Simulation summary

Q: What does PBEsol on r2SCAN+rVV10 geometries give for a free-standing slab model of the anatase (I41/amd) TiO$_2$ (101) surface containing 6 cation layers (2 × 1 lateral supercell, no passivation, Ta_Ti ×1 and N_O ×1 per 39 Å² cell, dopants in the mid-slab layers) (remark: not checked against measurements)?
A: The solution energy (taking up monoclinic TaON and giving off rutile TiO2) is 0.569 eV per Ta and the magnitude of the change in the vacuum-level step ΔE$_{vac}$ due to doping is 0.01 eV.